First-principles data

Compound	Space group	System	Method	Remark	Maximum local spin moment [μB]
FeCo4Ni4	I4/mmm, no. 139	(001) surface, film thickness 3.5 Å	r2SCAN meta-GGA	-	3.291
molybdenum(IV) oxide	Fm-3m, no. 225	-	TASK	-	1.958
Cs4IrO4	C2/m, no. 12	-	r2SCAN-L	-	1.560
EuFeO3	Pnma, no. 62	(100) surface, film thickness 8.0 Å	HISS	not the ground state	5.989